Q: What does hybrid DFT (HSE06) give for a nitrogen–nitrogen defect pair (NO–NO) in B1 magnesia (charge +2, spin 1, about D2h symmetry, nucleus: Mg with 5 O at 2.03 to 2.11 Å and 1 N at 2.34 Å, 2.34 Å from the atom with the most spin, mean of 4 alike) (remark: the isotropic part lacks core polarization)?
A: The ²⁵Mg principal hyperfine coupling constant of smallest magnitude is -2.06 MHz, the ²⁵Mg A-tensor eigenvalue ranked second by absolute value is -2.10 MHz and the principal value of A(²⁵Mg) with the greatest magnitude is -3.72 MHz.